compound  case  functional  remark  result
O at an interstitial site in amorphous Ga-Zn oxide (Ga:Zn = 5:1 at. ratio)  at a site where it rests at charge 0 as a peroxide ion, with O bonded to Ga at 1.87 Å, and O bonded to Ga at 1.87 Å, Ga at 2.11 Å  HSE06  a learned potential made the glass; not checked against measurements, and a related check on crystals missed; a single hole may be bound too weakly; one site in one model; includes a lasting rearrangement of the glass  effective correlation energy U -0.75 eV
an N vacancy near the interface of Si3N4 on the polar faces of Al0.25Ga0.75N  0.8 Å into the Al0.25Ga0.75N from interface 2, the N face, (000-1), of Al0.25Ga0.75N against Si3N4, at a site bonded to 3 Ga + 1 Si  HSE06  one site in one model; this method missed its lab check  effective correlation energy U (charge +2) -0.51 eV; effective correlation energy U (charge +1) 2.38 eV; effective correlation energy U (charge 0) 0.14 eV; effective correlation energy U (charge -1) 1.24 eV